gaseous GaMe(Me-amd), name: (N,N'-dimethylacetamidinato)(methyl)gallium
functional: PBE0-D3(BJ)//ωB97X-D3(BJ)
remark: not checked against measurements
vertical IE: 6.34 eV
adiabatic ionization energy: 5.13 eV
EA (vertical): 0.20 eV
adiabatic electron affinity (AEA): 0.73 eV
negative-ion vertical detachment energy: 1.20 eV